DFT results

Formula  Space group  System  Functional  Remark  Equilibrium activation energy of diffusion by Zr vacancies, from its most stable site (Zr-rich) [eV]  Equilibrium activation energy of diffusion by N vacancies, from its most stable site (Zr-rich) [eV]  Equilibrium activation energy of diffusion by Zr vacancies, from its most stable site (N-rich) [eV]  Equilibrium activation energy of diffusion by N vacancies, from its most stable site (N-rich) [eV]
zirconium nitride (ZrN)  Fm3̄m, No. 225  dissolved Cd, rich limits from the elemental reference phases or the onset of spontaneous vacancy formation, neglecting secondary compound phases  RPBE on r2SCAN geometries  the same calculation in r2SCAN missed its lab check  5.66  5.03  3.69  10.94